CCSD(T)//ωB97X-D3(BJ) predicts that the gas-phase dissociative ionization e⁻ + HfCpH2 → HfCpH⁺ + H + 2 e⁻ (remark: not checked against measurements) has a thermochemical reaction threshold ΔE(0 K) of 9.37 eV.
optB88-vdW//rev-vdW-DF2 gives an adlayer of atomic H on Si-terminated TaSi2(10-12) (1.53 nm² cell) (remark: not checked against measurements) a mean formation energy per adsorbate at 0.7 per nm², against H2(g) of -0.33 eV, a mean formation energy per adsorbate at 2.0 per nm², against H2(g) of -0.32 eV, a mean formation energy per adsorbate at 3.9 per nm², against H2(g) of -0.23 eV, a mean formation energy per adsorbate at 7.9 per nm², against H2(g) of -0.19 eV, a mean formation energy per adsorbate at 9.8 per nm², against H2(g) of -0.19 eV and a mean formation energy per adsorbate at 13.8 per nm², against H2(g) of -0.19 eV.
RPBE//rev-vdW-DF2 predicts that the reaction Al(N(CH3)2)2(acac)* → Al(N(CH3)2)(acac)* + N(CH3)2* on Al-terminated RuAl(100) (acac: acetylacetonate) (remark: this method puts whole depositions too far uphill) has a reaction energy with each species adsorbed separately of -0.08 eV.
rev-vdW-DF2//r²SCAN+rVV10 predicts that the reaction O-AlEt2* + NH2 → O-AlEt(CH2CH2)* + NH3 (hydrogen abstraction by a radical; following O-H* + AlEt3 → O-AlEt2* + C2H6; the grafted Al is bonded to one O and one OH of the surface) on α-cristobalite SiO2(101) with a single-silanol surface concentration of 4.9 × 10¹⁴ cm⁻² (slab area 1.63 nm² per cell) (remark: not checked against measurements; depends by tenths of an eV on whether the radical is hydrogen-bonded; depends on whether the radical takes a hydrogen bond) has an Ea (from the adsorbed state) of 0.04 eV, a transition state energy ETS referenced to the non-interacting reactants of -0.53 eV, a reverse activation barrier Ea,r with respect to the adsorbed products of 0.84 eV and an overall barrier height including desorption, max(Ej − Ei) over all states i and later states j of 0.76 eV.